- CsRbCo2Br8 (space group P-1, triclinic): r2SCAN+U+rVV10 electrons per atom (filled shells, Cs 5p) 6.0, band centre from the valence band top (filled shells, Cs 5p) -6.48 eV, electrons per atom (filled shells, Rb 4p) 6.0, band centre from the valence band top (filled shells, Rb 4p) -9.23 eV, electrons per atom (filled shells, Co 3d) 7.1, band centre from the valence band top (filled shells, Co 3d) -4.22 eV
- Y4FeBi (space group C2/c, monoclinic): r2SCAN electrons per atom (filled shells, Bi 6p) 3.8, band centre from the Fermi level (filled shells, Bi 6p) -2.97 eV
- SbO2F (space group C2/c, monoclinic): r2SCAN electrons per atom (filled shells, F 2p) 5.6, band centre from the valence band top (filled shells, F 2p) -4.59 eV
- ScRhSn (space group P63/mmc, hexagonal): r2SCAN electrons per atom (filled shells, Sn 5p) 2.9, band centre from the Fermi level (filled shells, Sn 5p) -3.23 eV
- Y2Ti4Al3C3 (space group C2/c, monoclinic): r2SCAN electrons per atom (filled shells, Y 4d) 2.1, electrons per atom (filled shells, Ti 3d) 2.7, band centre from the Fermi level (filled shells, Ti 3d) -2.21 eV, electrons per atom (filled shells, Al 3p) 2.5, band centre from the Fermi level (filled shells, Al 3p) -2.60 eV, electrons per atom (filled shells, C 2p) 3.3
- VC10N2H8F3 (space group I222, orthorhombic): r2SCAN+rVV10 electrons per atom (filled shells, C 2p) 2.6, band centre from the valence band top (filled shells, C 2p) -6.05 eV, electrons per atom (filled shells, F 2p) 5.6, band centre from the valence band top (filled shells, F 2p) -5.11 eV
- Pr3Si2O8Cl (space group C2/c, monoclinic): r2SCAN electrons per atom (filled shells, Cl 3p) 5.4, band centre from the valence band top (filled shells, Cl 3p) -1.53 eV
- Cu4Al (space group P21/m, monoclinic): r2SCAN electrons per atom (filled shells, Cu 3d) 9.8, band centre from the Fermi level (filled shells, Cu 3d) -3.42 eV, electrons per atom (filled shells, Al 3p) 2.9, band centre from the Fermi level (filled shells, Al 3p) -4.05 eV
- Sr3Pt7Cu2 (space group R-3m, rhombohedral): r2SCAN electrons per atom (filled shells, Pt 5d) 9.2, band centre from the Fermi level (filled shells, Pt 5d) -3.12 eV, electrons per atom (filled shells, Cu 3d) 9.8, band centre from the Fermi level (filled shells, Cu 3d) -2.57 eV
- DyFe4Si2 (space group Pnnm, orthorhombic): r2SCAN electrons per atom (filled shells, Dy 5d) 2.5, band centre from the Fermi level (filled shells, Dy 5d) -2.73 eV, electrons per atom (filled shells, Fe 3d) 6.8, band centre from the Fermi level (filled shells, Fe 3d) -2.44 eV, electrons per atom (filled shells, Si 3p) 3.2, band centre from the Fermi level (filled shells, Si 3p) -3.53 eV
- Li3NiIn2O6 (space group C2/m, monoclinic): r2SCAN+U electrons per atom (filled shells, Ni 3d) 8.1, band centre from the valence band top (filled shells, Ni 3d) -3.47 eV, electrons per atom (filled shells, In 5s) 0.5, band centre from the valence band top (filled shells, In 5s) -5.32 eV, electrons per atom (filled shells, In 5p) 0.7, band centre from the valence band top (filled shells, In 5p) -3.85 eV
- Zr2Co2Si (space group Cmmm, orthorhombic): r2SCAN electrons per atom (filled shells, Zr 4d) 3.1, band centre from the Fermi level (filled shells, Zr 4d) -2.36 eV, electrons per atom (filled shells, Co 3d) 7.9, band centre from the Fermi level (filled shells, Co 3d) -2.16 eV, electrons per atom (filled shells, Si 3p) 3.0, band centre from the Fermi level (filled shells, Si 3p) -3.22 eV
- TaNi7Pt4 (space group P-1): r2SCAN electrons per atom (filled shells, Ta 5d) 4.0, band centre from the Fermi level (filled shells, Ta 5d) -3.77 eV, electrons per atom (filled shells, Ni 3d) 8.8, band centre from the Fermi level (filled shells, Ni 3d) -2.03 eV, electrons per atom (filled shells, Pt 5d) 9.0, band centre from the Fermi level (filled shells, Pt 5d) -3.92 eV
- CdZn(SeCN)4 (zinc cadmium selenocyanate) (space group I-4, tetragonal): r2SCAN electrons per atom (filled shells, N 2p) 3.8, band centre from the valence band top (filled shells, N 2p) -4.10 eV, electrons per atom (filled shells, Se 4p) 4.3, band centre from the valence band top (filled shells, Se 4p) -1.70 eV
- Ag2HgGeO4 (space group Fmm2): r2SCAN electrons per atom (filled shells, Ag 4d) 9.9, band centre from the Fermi level (filled shells, Ag 4d) -1.80 eV, electrons per atom (filled shells, Hg 5d) 9.8, band centre from the Fermi level (filled shells, Hg 5d) -5.85 eV, electrons per atom (filled shells, Ge 4s) 0.5, band centre from the Fermi level (filled shells, Ge 4s) -7.75 eV
- SrLaRh5As2 (space group P4/mmm): r2SCAN electrons per atom (filled shells, As 4s) 1.6, band centre from the Fermi level (filled shells, As 4s) -12.10 eV, electrons per atom (filled shells, As 4p) 3.6, band centre from the Fermi level (filled shells, As 4p) -4.38 eV
- La2ZrZn (space group P4mm, tetragonal): r2SCAN electrons per atom (filled shells, La 5d) 2.5, band centre from the Fermi level (filled shells, La 5d) -1.15 eV, electrons per atom (filled shells, La 4f) 0.1, band centre from the Fermi level (filled shells, La 4f) -0.71 eV, electrons per atom (filled shells, Zr 4d) 3.2, band centre from the Fermi level (filled shells, Zr 4d) -1.33 eV
- BaSrTcO4 (space group I4mm, tetragonal): r2SCAN electrons per atom (filled shells, Ba 5p) 5.9, band centre from the valence band top (filled shells, Ba 5p) -11.87 eV, electrons per atom (filled shells, Tc 4d) 4.8, band centre from the valence band top (filled shells, Tc 4d) -3.62 eV, electrons per atom (filled shells, O 2p) 5.1, band centre from the valence band top (filled shells, O 2p) -3.53 eV
- La6Mg2CoRu (space group Fm-3m): r2SCAN electrons per atom (filled shells, Ru 4d) 7.4, band centre from the Fermi level (filled shells, Ru 4d) -2.73 eV
- NbPd9Bi2 (space group P4/mmm, tetragonal): r2SCAN electrons per atom (filled shells, Nb 4d) 3.9, band centre from the Fermi level (filled shells, Nb 4d) -3.52 eV, electrons per atom (filled shells, Pd 4d) 9.3, band centre from the Fermi level (filled shells, Pd 4d) -3.08 eV, electrons per atom (filled shells, Bi 6s) 1.7, band centre from the Fermi level (filled shells, Bi 6s) -11.42 eV
- Ba9In3N2 (space group P63/mmc, hexagonal): r2SCAN electrons per atom (filled shells, N 2p) 4.7, band centre from the Fermi level (filled shells, N 2p) -2.13 eV
- CaCu2S2 (space group I41/amd): r2SCAN electrons per atom (filled shells, Cu 3d) 9.7, band centre from the valence band top (filled shells, Cu 3d) -1.61 eV, electrons per atom (filled shells, S 3p) 5.2, band centre from the valence band top (filled shells, S 3p) -3.28 eV
- Ca2Rh4Ga3Sn (space group P-4m2): r2SCAN electrons per atom (filled shells, Rh 4d) 8.6, band centre from the Fermi level (filled shells, Rh 4d) -2.37 eV, electrons per atom (filled shells, Ga 4s) 1.3, band centre from the Fermi level (filled shells, Ga 4s) -6.74 eV, electrons per atom (filled shells, Ga 4p) 2.2, band centre from the Fermi level (filled shells, Ga 4p) -2.94 eV
- Y2Co3Ga9 (space group Cmcm, orthorhombic): r2SCAN electrons per atom (filled shells, Ga 4p) 2.1, band centre from the Fermi level (filled shells, Ga 4p) -3.71 eV
- Co2SnTa4Se12 (space group C2/m, monoclinic): r2SCAN+rVV10 electrons per atom (filled shells, Co 3d) 7.8, band centre from the Fermi level (filled shells, Co 3d) -1.90 eV, electrons per atom (filled shells, Sn 5s) 1.6, band centre from the Fermi level (filled shells, Sn 5s) -6.15 eV, electrons per atom (filled shells, Sn 5p) 2.1, electrons per atom (filled shells, Ta 5d) 3.8
- Ta2Cr4Zn3N3 (space group C2/c, monoclinic): r2SCAN electrons per atom (filled shells, Ta 5d) 3.9, band centre from the Fermi level (filled shells, Ta 5d) -3.10 eV, electrons per atom (filled shells, Cr 3d) 4.9, band centre from the Fermi level (filled shells, Cr 3d) -2.92 eV, electrons per atom (filled shells, Zn 3d) 9.9, band centre from the Fermi level (filled shells, Zn 3d) -7.72 eV
- Ba2Ni2ClF7 (space group P21/m, monoclinic): r2SCAN+U electrons per atom (filled shells, F 2p) 5.8, band centre from the valence band top (filled shells, F 2p) -2.58 eV
- La2Ni4PdP3 (space group P-4m2, tetragonal): r2SCAN electrons per atom (filled shells, La 5d) 2.3, electrons per atom (filled shells, La 4f) 0.2, band centre from the Fermi level (filled shells, La 4f) -2.12 eV, electrons per atom (filled shells, Ni 3d) 8.9, band centre from the Fermi level (filled shells, Ni 3d) -1.96 eV, electrons per atom (filled shells, Pd 4d) 9.3
- Na2WO4 (sodium wolframate) (space group Fd-3m, cubic): r2SCAN electrons per atom (filled shells, W 5d) 3.2, band centre from the valence band top (filled shells, W 5d) -3.10 eV, electrons per atom (filled shells, O 2p) 4.9, band centre from the valence band top (filled shells, O 2p) -1.50 eV
- V3Ru5 (space group Cmmm): r2SCAN electrons per atom (filled shells, V 3d) 3.8, band centre from the Fermi level (filled shells, V 3d) -2.43 eV, electrons per atom (filled shells, Ru 4d) 7.3, band centre from the Fermi level (filled shells, Ru 4d) -2.97 eV
- Sc2Pt2Zn3 (space group C2/m, monoclinic): r2SCAN electrons per atom (filled shells, Sc 3d) 2.0, band centre from the Fermi level (filled shells, Sc 3d) -2.33 eV, electrons per atom (filled shells, Pt 5d) 9.2, band centre from the Fermi level (filled shells, Pt 5d) -3.76 eV, electrons per atom (filled shells, Zn 3d) 10, band centre from the Fermi level (filled shells, Zn 3d) -7.44 eV
- Ba3Cr2TaO9 (space group Ama2): r2SCAN+U electrons per atom (filled shells, O 2p) 5.1, band centre from the valence band top (filled shells, O 2p) -2.96 eV